[DFT (LDA)] ScSe2, neutral Se vacancy (3-fold site) in a sheet, 36-atom cell: ionization energy = 6.04 eV
[DFT-PBEsol] Sc2Co12P7 [#174] (remark: doubtful: the average over energy may be far from the value at the Fermi level itself, and can even change the other way): density of states N(E) averaged over approximately EF ± 0.4 eV = 0.692 states/eV per atom, spin polarization near the Fermi level = -6.69 %
[r²SCAN+D3(BJ)] Zr3CN [#160], Hf substituting for Zr (HfZr) (next to 3 N), 1-in-21 replacement: substitution energy = -0.01 eV
[DFT-r2SCAN] Sc3Zr3MnSb2 [#189]: formation energy from the elements = -0.58 eV per atom
[DFT-HSE06] NaZr2AsTe2 [R-3m], (11-20) surface, 4.0 Å film (remark: doubtful: this k-mesh is coarse for a metal): ionization energy = 4.29 eV
[Stillinger-Weber (force field)] Cd2Hg2Zn4Se5S3 [#6]: shear modulus (VRH average) = 29.47 GPa, E_Hill = 77.10 GPa, highest Γ-point phonon frequency of the simulation cell = 421.4 cm^-1, enthalpy of mixing ΔH_mix from the R3m end members CdHgZn2S4 and CdHgZn2Se4 = 10.31 meV per atom, VRH Poisson's ratio = 0.308, longitudinal wave speed cL in a polycrystal = 4.231 km s⁻¹
[DFT-r2SCAN] PdAg(11-20) slab [#187], thickness t = 5.6 Å: average nearest-neighbor distance = 2.734 Å, height difference between the highest and lowest nuclei in the film = 4.216 Å, separation of the closest pair of atoms = 2.692 Å
[vdW-DF3-opt2] Ge2SnF8 [#12], ultrathin sheet, 2-layer stack: theoretical VBM–CBM gap = 3.44 eV
[DFT-HSE06] Nb3Al2C [#213], Ga substituting for Al (GaAl), 1-in-8 replacement (remark: doubtful: it includes the strain energy of another functional's geometry): substitution energy = 0.04 eV
[DFT-PBEsol] Nb4CrN5(100) slab [#87], thickness t = 13.7 Å: density of states N(E) averaged over approximately EF ± 0.2 eV = 0.456 states/eV per atom, spin polarization near the Fermi level = 5.48 %, largest atomic spin magnetic moment = 1.476 Bohr magnetons
[SevenNet-l3i5 (machine-learned potential)] BaCa2PSb [#99]: V/N = 39.5 Å³/atom
[PET-OMat-S (machine-learned potential)] Cu2NiAlTe4 [#121]: formation energy from the elements = -0.18 eV per atom
[DFT-HSE06] GaAlInN3 [Cc]: theoretical VBM–CBM gap = 2.47 eV
[DFT-r2SCAN] Au2Cu8Si(100) slab [#12], thickness t = 19.0 Å: E_vac − EF = 4.61 eV
[r²SCAN+SOC] TaNb7N5 [#38], neutral Nb vacancy (VNb) (site 1 of 4), 26-atom cell, μi = μi(pure element) (remark: doubtful: it includes the strain energy of another functional's geometry): formation enthalpy = 2.57 eV
[DFT-r2SCAN] In8GaSn6 [R-3], (10-11) surface, 13.6 Å film: theoretical VBM–CBM gap = 0.00 eV